Calculated properties

Calculations on the reaction RuCpEt(CO)2 → Ru(C5H5)Et(CO)* + CO* (RuCpEt(CO)2 = dicarbonyl(cyclopentadienyl)(ethyl)ruthenium) on Co(0001) (clean surface) (at a gas pressure of 10 Pa, in a 0.84 nm² simulation cell) with transition-state theory on optB88-vdW//r2SCAN+rVV10 (remark: r2SCAN+rVV10 missed its lab check on sticking probabilities) yield a log10 k_fwd (k_fwd in s⁻¹, adsorbed reactant) at 250 °C of 12.2.
With transition-state theory on optB88-vdW//r2SCAN+rVV10, we obtain for the reaction N-H* + Hf(NMe2)4 → N-Hf(NMe2)3* + HNMe2 (Hf(NMe2)4 = tetrakis(dimethylamido)hafnium) at a full inhibitor layer of pinacolborane (bound by HBpin + H* → BC6H12O2* + H2; 1.7 per nm²), less one molecule per cell, on amorphous Si3N4 with 4.3 NH2 and 4.3 NH per nm² (1.16 nm² cell, gas at 10 Pa) (remark: not checked against measurements; crowded by its periodic images; its edge-sharing tetrahedra may be unusually reactive; one patch of a glass that a learned potential made; the slab has a lower form; with estimated vibrations) a lg(r_net / s⁻¹) per site, competing pathways excluded, T = 150 °C of 4.1, a lg(r_net / s⁻¹) per site, competing pathways excluded, T = 250 °C of 3.6 and a lg(r_net / s⁻¹) per site, competing pathways excluded, T = 350 °C of 1.9.
With optB88-vdW//r2SCAN+rVV10, we obtain for the reaction [C4H9S]* + HfCl4 → Cl* + [C4H9S]HfCl3* at a full inhibitor layer of butanethiol (bound by BuSH → C4H9S* + ½ H2; 5.7 per nm²), less one molecule per cell, on 0.25 ML O(hcp)/Ru(0001) in the (2×2) phase (surface cell area 1.76 nm²) (remark: not checked against measurements; the reference layer relaxed to a lower form) a reaction energy to the adsorbed products, relative to the separated reactants of -0.10 eV and a reaction energy between isolated reactants and isolated products of 1.97 eV.
With transition-state theory on optB88-vdW//r2SCAN+rVV10, we obtain for the reaction [C5H4N]* + MoO2Cl2 → Cl* + [C5H4N]MoO2Cl* at a full inhibitor layer of pyridine (bound by pyridine → C5H4N* + ½ H2; 5.2 per nm²) on bare c-TaN(100) (distorted) (at a gas pressure of 10 Pa, in a 1.54 nm² simulation cell) (remark: not checked against measurements; a higher saddle may lie on the way; from a constrained structure, not a true saddle; its electronic state is in doubt; the adsorbed precursor is ionized, so this holds only at about one per cell; the ideal slab's distortion is peculiar to this cell; the product can fall back, so it assumes a further step that takes 1 s; the reference layer relaxed to a lower form; the top is only an upper limit; the top may be a constrained point on the way into the layer; with estimated vibrations) a lg(r_net / s⁻¹) per site, competing pathways excluded, T = 250 °C of -32.5, a lg(r_net / s⁻¹) per site, competing pathways excluded, T = 400 °C of -28.6 and a lg(r_net / s⁻¹) per site, competing pathways excluded, T = 550 °C of -26.1.
With r2SCAN+rVV10, we obtain for MoO2Cl2 adsorbed on a full inhibitor layer of (dimethylamino)trimethylsilane (bound by SiMe3(NMe2) → SiC3H9* + C2H6N*; 1.1 per nm²), less one molecule per cell, on Mo(110)-(2×1)-O (0.5 ML, threefold hollow sites) (surface cell area 1.82 nm²) a closest O···Mo contact, O of the molecule to Mo of the surface of 2.05 angstrom, a closest Mo···O contact, Mo of the molecule to O of the surface of 2.04 angstrom, a height of the precursor Mo atom above the topmost heavy atom of the undisturbed layer of -1.1 angstrom and a net Bader charge of the adsorbed molecule of -0.74 e.
With transition-state theory on optB88-vdW//r2SCAN+rVV10, we obtain for the reaction Mo(cht)(CO)3 → C10H7MoO3* + H* (by C-H scission, and then H2O leaves to the gas, taking the surface's OH with it; Mo(cht)(CO)3 = tricarbonyl(cycloheptatriene)molybdenum) on native cobalt oxide, modelled as wurtzite CoO(0001) with 5.7 bridging OH/nm² (at a gas pressure of 10 Pa, in a 1.40 nm² simulation cell) (remark: r2SCAN+rVV10 missed its lab check on sticking probabilities; a lower path may exist; an upper limit; includes a rearrangement of the surface; the adsorbed molecule has a nearly broken bond; this method nearly closes the oxide's gap) a lg(r_net / s⁻¹) per site, competing pathways excluded, T = 150 °C of -5.6, a lg(r_net / s⁻¹) per site, competing pathways excluded, T = 250 °C of -2.7, a lg(r_net / s⁻¹) per site, competing pathways excluded, T = 350 °C of -2.4 and a lg(r_net / s⁻¹) per site, competing pathways excluded, T = 450 °C of -2.2.
Calculations on the reaction HfCp(NMe2)3 → Hf(C5H5)(NMe2)2* + NMe2* (HfCp(NMe2)3 = (cyclopentadienyl)tris(dimethylamido)hafnium) at a full inhibitor layer of isopropanol (bound by iPrOH → C3H7O* + ½ H2; 3.4 per nm²) on Cu(111) (clean surface) (at a gas pressure of 10 Pa, in a 1.48 nm² simulation cell) with transition-state theory on optB88-vdW//r2SCAN+rVV10 (remark: not checked against measurements; the inhibitors move aside, over an unknown barrier; the product can fall back, so it assumes a further step that takes 1 s; with estimated vibrations) yield a lg(r_net / s⁻¹) per site, competing pathways excluded, T = 150 °C of -32.9, a lg(r_net / s⁻¹) per site, competing pathways excluded, T = 250 °C of -29.9 and a lg(r_net / s⁻¹) per site, competing pathways excluded, T = 350 °C of -27.8.
With HSE06-D3(BJ)//r2SCAN+rVV10, we obtain for the reaction [C2H5O]* + MoCl5 → Cl* + [C2H5O]MoCl4 at a full inhibitor layer of ethanol (bound by EtOH + OH* → C2H5O* + H2O; 4.5 per nm²) on hydroxylated monoclinic ZrO₂ (1̄11) surface with a bridging OH density of 4.5 nm⁻² (surface cell area 1.33 nm²) (remark: not checked against measurements; from a constrained structure, not a true saddle; the top may be a constrained point on the way into the layer) an apparent barrier (transition state vs. separated reactants) of -0.67 eV.
With transition-state theory on r2SCAN+rVV10, we obtain for the reaction ZrCp(NMe2)3 → C11H22N3Zr* + H* (by C-H scission; ZrCp(NMe2)3 = (cyclopentadienyl)tris(dimethylamido)zirconium) at a full inhibitor layer of butanethiol (bound by BuSH → C4H9S* + ½ H2; 6.1 per nm²), less one molecule per cell, on W(110) (clean surface) (at a gas pressure of 10 Pa, in a 1.48 nm² simulation cell) (remark: not checked against measurements; from a constrained structure, not a true saddle; the reference layer relaxed to a lower form; with estimated vibrations) an Arrhenius activation energy for reaction from the adsorbed state (250 °C) of 4.71 eV, a log₁₀ of the Arrhenius prefactor for the surface reaction starting from the adsorbed state, in s⁻¹, at 250 °C of 8.0, a log10 k_fwd (k_fwd in s⁻¹, adsorbed reactant) at 250 °C of -37.4 and a log10 of the reactive sticking probability at 250 °C of -51.4.
With transition-state theory on rev-vdW-DF2//r2SCAN+rVV10, we obtain for the reaction Mo(cht)(CO)3 → C10H7MoO3* + H* (by C-H scission, on the surface's metal atoms; Mo(cht)(CO)3 = tricarbonyl(cycloheptatriene)molybdenum) at a full inhibitor layer of pyridine (bound by pyridine → C5H4N* + ½ H2; 4.5 per nm²) on bare TiN(100) slab (at a gas pressure of 10 Pa, in a 1.78 nm² simulation cell) (remark: not checked against measurements; a higher saddle may lie on the way; its electronic state is in doubt; with estimated vibrations) an Arrhenius activation energy for reaction from the adsorbed state (250 °C) of 3.13 eV and a log10 k_fwd (k_fwd in s⁻¹, adsorbed reactant) at 250 °C of -19.4.
Calculations on the reaction [C7H5O2]* + Hf(NMe2)4 → NMe2* + [C7H5O2]Hf(NMe2)3* (Hf(NMe2)4 = tetrakis(dimethylamido)hafnium) at a full inhibitor layer of benzoic acid (bound by PhCOOH + OH* → C7H5O2* + H2O; 5.0 per nm²) on amorphous HfO2 with 6.7 OH per nm² (1.19 nm² cell) with HSE06-D3(BJ)//r2SCAN+rVV10 (remark: not checked against measurements; from a constrained structure, not a true saddle; one patch of a glass that a learned potential made) yield an apparent barrier (transition state vs. separated reactants) of 5.94 eV and an activation barrier from the adsorbed state of 6.73 eV.
Calculations on the reaction Hf(OtBu)4 → Hf(OtBu)3* + OtBu* (Hf(OtBu)4 = tetrakis(tert-butoxo)hafnium) on amorphous Al2O3 with 7.2 F per nm² (2.22 nm² cell) with HSE06-D3(BJ)//r2SCAN+rVV10 (remark: r2SCAN+rVV10 missed its lab check on barriers; a higher saddle may lie on the way; an unconfirmed saddle; one patch of a glass that a learned potential made; the slab has a lower form) yield an apparent barrier (transition state vs. separated reactants) of -2.50 eV.
With rev-vdW-DF2//r2SCAN+rVV10, we obtain for the reaction O-[C3H9Si]* + NiCp2 → O-Ni(C5H5)* + [C3H9Si]C5H5 (NiCp2 = bis(cyclopentadienyl)nickel) at a full inhibitor layer of (dimethylamino)trimethylsilane (bound by SiMe3(NMe2) + H* → SiC3H9* + C2H7N; 2.8 per nm²), less one molecule per cell, on a-SiO₂ with a surface OH coverage of 4.1 per nm² (surface cell area 1.45 nm²) (remark: not checked against measurements; a higher saddle may lie on the way; an unconfirmed saddle; one patch of a glass that a learned potential made; the slab has a lower form) an apparent barrier (transition state vs. separated reactants) of 2.83 eV and an activation barrier from the adsorbed state of 3.47 eV.
With rev-vdW-DF2//r2SCAN+rVV10, we obtain for the reaction Si-H* + Ru(EtCp)2 → Si-Ru(EtCp)* + EtCpH (Ru(EtCp)2 = bis(ethylcyclopentadienyl)ruthenium) on Si0.5Ge0.5(100)-(2×1), with one H on each dimer atom (1.22 nm² cell) (remark: not checked against measurements; one random arrangement of the alloy) a reaction energy to the adsorbed products, relative to the separated reactants of 0.86 eV, a reaction energy between isolated reactants and isolated products of 2.06 eV and an E_des of the gaseous product of 1.20 eV.
Calculations on the reaction MoO2Cl2 → MoO2Cl* + Cl* at a full inhibitor layer of butanethiol (bound by BuSH → C4H9S* + ½ H2; 6.5 per nm²) on bare NiAl(110) (0.92 nm² cell, gas at 10 Pa) with transition-state theory on optB88-vdW//r2SCAN+rVV10 (remark: not checked against measurements; an inhibitor lifts off the surface, over an unknown barrier; from a constrained structure, not a true saddle; includes a rearrangement of the surface; the inhibitors move aside, over an unknown barrier; the top may be a constrained point on the way into the layer; with estimated vibrations) yield an Arrhenius activation energy for reaction from the adsorbed state (400 °C) of 1.05 eV, a log10 k_fwd (k_fwd in s⁻¹, adsorbed reactant) at 400 °C of 3.4 and a log10 of the one-way (forward) rate per site in s⁻¹ at 400 °C, with no reverse reaction of -4.8.
With transition-state theory on optB88-vdW//r2SCAN+rVV10, we obtain for H2 adsorbed on AlN(0001), with NH2 on three in four of the top Al atoms and NH3 on the rest, carrying the product of N-H* + RuCp2 → N-Ru(C5H5)* + CpH (at a gas pressure of 10 Pa, in a 1.00 nm² simulation cell) (remark: not checked against measurements; the polar slab has an unscreened field; the reference surface relaxed to a lower form) a log10 θ_eq of the intact molecule at 250 °C, neglecting reactions of -7.3.